Simulation summary

Formula & Symmetry & System & Method & Remark & Result \\
\hline
RhTa$_5$ & Cmmm, no. 65 & - & PET-OMAD-S (machine-learned potential) & - & arithmetic mean of the Voigt and Reuss shear moduli 63.46 GPa; Young's modulus (Voigt–Reuss–Hill average) 172.4 GPa; VRH Poisson's ratio 0.358; longitudinal sound velocity v$_l$ (polycrystalline) 4.176 km/s; isotropic aggregate V$_S$ 1.961 km/s; elastic Debye temperature θ$_D$ 256.1 K \\
KIrTe2 & R-3m & - & PBEsol & - & arithmetic mean of the Voigt and Reuss shear moduli 26.16 GPa; Young's modulus (Voigt–Reuss–Hill average) 66.40 GPa; elastic modulus C$_{11}$ 122.4 GPa; elastic modulus C$_{12}$ 37.43 GPa; elastic modulus C$_{13}$ 27.67 GPa \\
ZnHf$_8$ & I4/mmm, no. 139 & - & PET-OMat-S (machine-learned potential) & - & arithmetic mean of the Voigt and Reuss shear moduli 40.86 GPa; Young's modulus (Voigt–Reuss–Hill average) 107.0 GPa; elastic modulus C$_{11}$ 156.3 GPa; elastic modulus C$_{12}$ 57.03 GPa; elastic modulus C$_{13}$ 75.91 GPa; elastic modulus C$_{33}$ 117.2 GPa \\
Sc$_4$GeSe$_3$ & Cmmm, no. 65 & - & PET-OMat-S (machine-learned potential) & - & arithmetic mean of the Voigt and Reuss shear moduli 45.16 GPa; Young's modulus (Voigt–Reuss–Hill average) 113.4 GPa; VRH Poisson's ratio 0.255; longitudinal sound velocity v$_l$ (polycrystalline) 5.304 km/s; isotropic aggregate V$_S$ 3.041 km/s; elastic Debye temperature θ$_D$ 365.7 K \\
ZnAuLa & Pnma, no. 62 & - & PET-OMAD-S (machine-learned potential) & doubtful: it relaxed to a cell whose proportions differ from the given one's by over 8% & arithmetic mean of the Voigt and Reuss shear moduli 16.18 GPa; Young's modulus (Voigt–Reuss–Hill average) 45.17 GPa; ω$_{max}$(Γ) of the simulation cell 158.7 cm^-1; VRH Poisson's ratio 0.396; longitudinal sound velocity v$_l$ (polycrystalline) 3.042 km/s; isotropic aggregate V$_S$ 1.262 km/s \\
IrCaSr$_2$S$_6$ & P2$_1$/c, no. 14 & - & MACE-MPA-0 (machine-learned potential) & - & arithmetic mean of the Voigt and Reuss shear moduli 17.45 GPa; Young's modulus (Voigt–Reuss–Hill average) 46.52 GPa; VRH Poisson's ratio 0.333; longitudinal sound velocity v$_l$ (polycrystalline) 4.024 km/s; isotropic aggregate V$_S$ 2.015 km/s; elastic Debye temperature θ$_D$ 236.1 K \\
SnIr$_7$ & Fm$\bar{3}$m, no. 225 & - & SevenNet-0 (machine-learned potential) & - & arithmetic mean of the Voigt and Reuss shear moduli 61.37 GPa; Young's modulus (Voigt–Reuss–Hill average) 172.6 GPa; elastic modulus C$_{11}$ 364.2 GPa; elastic modulus C$_{12}$ 277.4 GPa; elastic modulus C$_{44}$ 77.41 GPa; VRH Poisson's ratio 0.406 \\
Ni$_3$Pt$_4$Co$_3$Mn$_2$ & P2/m, no. 10 & - & MACE-MPA-0 (machine-learned potential) & - & arithmetic mean of the Voigt and Reuss shear moduli 92.74 GPa; Young's modulus (Voigt–Reuss–Hill average) 240.5 GPa; VRH Poisson's ratio 0.297; longitudinal sound velocity v$_l$ (polycrystalline) 4.949 km/s; isotropic aggregate V$_S$ 2.660 km/s; elastic Debye temperature θ$_D$ 374.9 K \\
Al$_4$GaN$_5$ & Imm2, no. 44 & - & PET-OMAD-S (machine-learned potential) & - & arithmetic mean of the Voigt and Reuss shear moduli 111.5 GPa; Young's modulus (Voigt–Reuss–Hill average) 280.2 GPa; VRH Poisson's ratio 0.256; H$_V$ (empirical estimate) 16.84 GPa; longitudinal sound velocity v$_l$ (polycrystalline) 9.397 km/s; isotropic aggregate V$_S$ 5.379 km/s \\
Co$_4$RhRu & C2/m, no. 12 & - & SevenNet-l3i5 (machine-learned potential) & - & arithmetic mean of the Voigt and Reuss shear moduli 78.94 GPa; Young's modulus (Voigt–Reuss–Hill average) 209.2 GPa; VRH Poisson's ratio 0.325; longitudinal sound velocity v$_l$ (polycrystalline) 5.661 km/s; isotropic aggregate V$_S$ 2.884 km/s; elastic Debye temperature θ$_D$ 411.1 K \\
Hg$_2$Zn$_3$MgS$_6$ & P1, no. 1 & - & MACE-MPA-0 (machine-learned potential) & - & arithmetic mean of the Voigt and Reuss shear moduli 22.36 GPa; Young's modulus (Voigt–Reuss–Hill average) 59.76 GPa; VRH Poisson's ratio 0.336; longitudinal sound velocity v$_l$ (polycrystalline) 4.277 km/s; isotropic aggregate V$_S$ 2.124 km/s; elastic Debye temperature θ$_D$ 250.5 K \\
Sc5Bi4S & I4/mmm & on the lattice of Sc5Sb4S & PET-OMat-S (machine-learned potential) & - & arithmetic mean of the Voigt and Reuss shear moduli 33.36 GPa; Young's modulus (Voigt–Reuss–Hill average) 87.47 GPa; elastic modulus C$_{11}$ 111.8 GPa; elastic modulus C$_{12}$ 77.83 GPa; elastic modulus C$_{13}$ 34.73 GPa; elastic modulus C$_{33}$ 177.4 GPa \\
Al$_4$PtNiCo$_2$ & Pmm2, no. 25 & - & MACE-MPA-0 (machine-learned potential) & - & arithmetic mean of the Voigt and Reuss shear moduli 63.38 GPa; Young's modulus (Voigt–Reuss–Hill average) 170.7 GPa; VRH Poisson's ratio 0.347; longitudinal sound velocity v$_l$ (polycrystalline) 5.828 km/s; isotropic aggregate V$_S$ 2.824 km/s; elastic Debye temperature θ$_D$ 406.9 K \\
PdPtGeSi & Pm, no. 6 & - & SevenNet-l3i5 (machine-learned potential) & - & arithmetic mean of the Voigt and Reuss shear moduli 28.73 GPa; Young's modulus (Voigt–Reuss–Hill average) 80.70 GPa; VRH Poisson's ratio 0.404; longitudinal sound velocity v$_l$ (polycrystalline) 4.151 km/s; isotropic aggregate V$_S$ 1.664 km/s; elastic Debye temperature θ$_D$ 222.2 K \\
AlInCl$_6$ & C2, no. 5 & - & PET-OMat-S+D3(BJ) (machine-learned potential) & - & arithmetic mean of the Voigt and Reuss shear moduli 9.35 GPa; Young's modulus (Voigt–Reuss–Hill average) 23.85 GPa; VRH Poisson's ratio 0.276 \\
TaNiF$_6$ & Fm$\bar{3}$m, no. 225 & - & MACE-MPA-0 (machine-learned potential) & - & arithmetic mean of the Voigt and Reuss shear moduli 22.10 GPa; Young's modulus (Voigt–Reuss–Hill average) 59.62 GPa; elastic modulus C$_{11}$ 178.0 GPa; elastic modulus C$_{12}$ 9.38 GPa; elastic modulus C$_{44}$ 4.75 GPa; VRH Poisson's ratio 0.348 \\
CoIrMo & P2$_1$/m, no. 11 & - & MACE-MPA-0 (machine-learned potential) & - & arithmetic mean of the Voigt and Reuss shear moduli 143.6 GPa; Young's modulus (Voigt–Reuss–Hill average) 367.5 GPa; VRH Poisson's ratio 0.280; longitudinal sound velocity v$_l$ (polycrystalline) 5.743 km/s; isotropic aggregate V$_S$ 3.176 km/s; elastic Debye temperature θ$_D$ 442.5 K \\
C14 Co$_3$Mo$_2$Si & - & at the lattice parameters of Mn$_2$Co$_3$Si & PBEsol & - & arithmetic mean of the Voigt and Reuss shear moduli 175.9 GPa; Young's modulus (Voigt–Reuss–Hill average) 449.1 GPa; elastic modulus C$_{11}$ 582.7 GPa; elastic modulus C$_{12}$ 191.0 GPa; elastic modulus C$_{13}$ 211.1 GPa; elastic modulus C$_{33}$ 619.1 GPa \\
Cu$_5$MgS$_3$Te$_3$ & P3m1, no. 156 & - & MACE-MPA-0 (machine-learned potential) & - & arithmetic mean of the Voigt and Reuss shear moduli 9.58 GPa; Young's modulus (Voigt–Reuss–Hill average) 27.10 GPa; elastic modulus C$_{11}$ 63.63 GPa; elastic modulus C$_{12}$ 49.28 GPa; elastic modulus C$_{13}$ 39.84 GPa; elastic modulus C$_{33}$ 87.83 GPa \\
V$_3$Ta$_3$Ti$_2$ & Immm, no. 71 & - & SevenNet-0 (machine-learned potential) & - & arithmetic mean of the Voigt and Reuss shear moduli 30.83 GPa; Young's modulus (Voigt–Reuss–Hill average) 87.56 GPa; VRH Poisson's ratio 0.420; longitudinal sound velocity v$_l$ (polycrystalline) 4.684 km/s; isotropic aggregate V$_S$ 1.739 km/s; elastic Debye temperature θ$_D$ 232.7 K \\
ZnHf$_3$O & Cmcm, no. 63 & - & PET-OMat-S (machine-learned potential) & - & arithmetic mean of the Voigt and Reuss shear moduli 74.14 GPa; Young's modulus (Voigt–Reuss–Hill average) 188.8 GPa; VRH Poisson's ratio 0.273; longitudinal sound velocity v$_l$ (polycrystalline) 4.349 km/s; isotropic aggregate V$_S$ 2.430 km/s; elastic Debye temperature θ$_D$ 317.6 K \\
RhNaSe$_2$ & R$\bar{3}$m, no. 166 & - & PET-OMat-S (machine-learned potential) & - & arithmetic mean of the Voigt and Reuss shear moduli 25.64 GPa; Young's modulus (Voigt–Reuss–Hill average) 66.33 GPa; elastic modulus C$_{11}$ 118.1 GPa; elastic modulus C$_{12}$ 36.30 GPa; elastic modulus C$_{13}$ 34.93 GPa; elastic modulus C$_{33}$ 59.44 GPa \\
Zn$_2$CsI$_5$ & C2, no. 5 & - & PBEsol & - & arithmetic mean of the Voigt and Reuss shear moduli 4.21 GPa; Young's modulus (Voigt–Reuss–Hill average) 10.74 GPa; VRH Poisson's ratio 0.277; longitudinal sound velocity v$_l$ (polycrystalline) 1.711 km/s; isotropic aggregate V$_S$ 0.951 km/s \\
Zr$_2$NbSiC$_4$ & P3m1, no. 156 & - & MACE-MPA-0 (machine-learned potential) & - & arithmetic mean of the Voigt and Reuss shear moduli 33.32 GPa; Young's modulus (Voigt–Reuss–Hill average) 93.18 GPa; elastic modulus C$_{11}$ 202.8 GPa; elastic modulus C$_{12}$ 131.4 GPa; elastic modulus C$_{13}$ 122.4 GPa; elastic modulus C$_{33}$ 219.0 GPa \\